{"compound": "Zr4Nb3VW4", "space_group": "P2/m", "method": "r²SCAN+SOC", "remark": "doubtful: it includes the strain energy of another functional's geometry", "energy of mixing ΔE_mix (reference states: ZrNbW and ZrVW, both in space group Imma) [meV per atom]": 2.582}